| crystal | space group | system | theory | remark | result |
|---|---|---|---|---|---|
| AlCoGe | P4/nmm, No. 129 | - | GGA-PBEsol | - | cell volume per atom 14.5 Å³ per atom |
| CrTi2NbN4 | R3m | - | r²SCAN | - | unit-cell parameter a 3.010 angstrom; unit cell dimension c 29.68 angstrom; density 6.346 g/cm3; ⟨dNN⟩ 2.110 angstrom |
| CdF6Mo | R-3, No. 148 | - | HSE06 | doubtful: it relaxed to a cell whose proportions differ from the given one's by over 8% | largest atomic spin magnetic moment 1.289 μB |
| InNTi2 MAX phase | - | -2.4% uniaxial deformation along [1-100], cell otherwise fixed | r²SCAN | - | ⟨dNN⟩ 2.293 angstrom; shortest In–neighbor distance in the first coordination shell 2.953 angstrom; longest In–X distance (X = first-shell neighbor) 3.073 angstrom |
| PbSrTi2O6 | P4/mmm | at 4 GPa | GGA-PBEsol | - | cell volume per atom 11.7 Å³ per atom |
| Ag2AsS4Sc | P2/m, No. 10 | - | r²SCAN | - | directionally averaged hole effective mass (harmonic mean) 0.210 m_e; median optical transition energy E_med 3.077 eV |
| C2H4N2Se2 | P21/c, No. 14 | at a pressure of 1 GPa | LDA | - | calculated E_gap 1.59 eV |
| As2Ga3InNP | Pmm2, No. 25 | - | PET-OMAD-S (machine-learned potential) | - | cell volume per atom 19.9 Å³ per atom |